First-principles data

Within r2SCAN, an O atom (bonded to 2 In and 1 Ga at 1.85 to 2.16 Å) in a-InGaZnO4 (low density, 4.75 g/cc) (defect-free, quenched sample 4) (remark: such values missed their lab check; a learned potential made the glass) is found to have an oxygen-17 quadrupolar coupling C_Q of 4.71 MHz and a η (EFG) of 0.53.